First-principles data

Crystal; System; Theory; Remark; Incorporation energy per Ga dopant from β-Ga2O3, with monoclinic ZrO2 as by-product [eV per Ga]; Change in vacuum-level offset upon doping (face nearer the dopants minus far face) [eV]
a free-standing (100) film of 6 cation layers cut from polar orthorhombic (Pca21) ZrO2; polar axis c, 1×2 cell, bare, doped with 2 Ga for Zr and 1 O vacancy per 51 Å² cell, dopants in the second cation layer; r2SCAN on r2SCAN+rVV10 geometries; "not checked against measurements; includes the doped film's leaving its phase"; 0.381; -0.02